Simulation summary

formula	space group	system	method	remark	result
Ti2Si3	P63/mmc	tungsten atom occupying a titanium lattice site (WTi), on 1 of 16 sublattice sites	vdW-DF-C09	doubtful: it includes the strain energy of another functional's geometry	energy of substitution 1.26 eV
Zr2Ni2Sn	P42/mnm	(100) slab, film thickness 10.5 Å	r2SCAN meta-GGA	-	surface energy γ 1.99 J/m^2
Mo4SSe5Te2	P1	neutral vacant selenium site (VSe) (site 5 of 5), supercell size: 24 atoms, reference: pure elements	r2SCAN meta-GGA	doubtful: it includes the strain energy of another functional's geometry	ΔEf 3.10 eV
WMo7	P4/mmm	-	HSE06 hybrid DFT	-	electronic DOS in a window of about ±0.4 eV centered on the Fermi energy 0.450 states/eV per atom
CsLiTeCl6	P312	neutral Cs interstitial, 27-atom cell	HSE06 hybrid DFT	-	computed widest DOS gap near the Fermi level EF 2.905 eV; computed E_LUMO − E_HOMO 0.234 eV; total magnetic moment per cell 1 μB; maximum spin magnetic moment on a single atom 0.142 μB
Fe2Ir2Rh2Pt3	Cm	-	TM	not the ground state	electronic DOS in a window of about ±0.4 eV centered on the Fermi energy 1.096 states/eV per atom; spin polarisation of the electronic states near the Fermi level 3.68 %; maximum spin magnetic moment on a single atom 2.933 μB
PtCu	I41/amd	neutral vacant platinum site (VPt), supercell size: 32 atoms, chemical potential limit: Pt-rich	HSE06 hybrid DFT	doubtful: it includes the strain energy of another functional's geometry	ΔEf 1.03 eV
Au3In4	I-43d	-	HSEsol	doubtful	electronic DOS in a window of about ±0.4 eV centered on the Fermi energy 0.248 states/eV per atom
Ca3MgO4	Pmmm	zinc atom occupying a magnesium lattice site (ZnMg), on 1 of 4 sublattice sites	r2SCAN meta-GGA	-	energy of substitution 2.61 eV
Ti4TaRu	C2/m	(010) slab, film thickness 8.9 Å	vdW-DF3-opt1	-	electronic DOS in a window of about ±0.2 eV centered on the Fermi energy 1.335 states/eV per atom
Zr6AlN	R-3	(11-20) slab, film thickness 8.4 Å	r2SCAN meta-GGA	-	surface energy γ 1.88 J/m^2
Ti4MoNi	P4/mmm	-	DFT (PBEsol)	-	mean atomic volume 14.9 Å3/atom
Hf4TiZn5	P4/mmm	-	HISS	-	computed band gap 0.00 eV
MgScRhPt	F-43m	(110) slab, film thickness 6.7 Å	r2SCAN+SOC	doubtful: it includes the strain energy of another functional's geometry	surface energy γ 1.61 J/m^2
TiTe	Pnma	(100) slab, film thickness 10.1 Å	r2SCAN+rVV10	doubtful: it includes the strain energy of another functional's geometry	surface energy γ 1.63 J/m^2
Sc2IrPt	Cmmm	neutral vacant platinum site (VPt), 32-atom simulation cell	HISS	-	electronic DOS in a window of about ±0.4 eV centered on the Fermi energy 0.302 states/eV per atom
Nb4Co4Ga2SbAs	I-4	-	GAM	doubtful: it includes the strain energy of another functional's geometry	alloy formation enthalpy from the I-42d parent compounds Nb2Co2GaSb and Nb2Co2GaAs 7.849 meV atom⁻¹
Ti2NbMo3	C2	hafnium atom occupying a molybdenum lattice site (HfMo) (next to 6 Mo, 4 Nb and 4 Ti), on 1 of 12 sublattice sites	r2SCAN meta-GGA	-	energy of substitution 0.70 eV
Sc2AsSe	P63/mmc	-	HSE06 hybrid DFT	-	E_f -1.75 eV/atom
RbK2I3	Immm	(100) surface, 10.0 Å film	HSE06 hybrid DFT	-	conduction band minimum below the vacuum level 1.63 eV
Ca2Pt4Zn3Ga	P-4m2	-	HSE06 hybrid DFT	-	electronic DOS in a window of about ±0.4 eV centered on the Fermi energy 0.268 states/eV per atom
elpasolite K2LiAlH6	-	-	AM05	-	aggregate compressional wave velocity VP 6.194 km s⁻¹; speed of sound (shear waves, polycrystal) 3.938 km s⁻¹; Debye temperature from elastic constants 567.0 K
Ni2Mo3O8	P63mc	indium atom occupying a nickel lattice site (InNi) (6-fold site), on 1 of 4 sublattice sites	r2SCAN+rVV10	-	total magnetic moment per cell 5 μB; maximum spin magnetic moment on a single atom 1.653 μB
La3ZrSb5	P63/mcm	neutral Sb vacancy (7-fold site), 36-atom cell	HSE06 hybrid DFT	-	electronic DOS in a window of about ±0.4 eV centered on the Fermi energy 0.239 states/eV per atom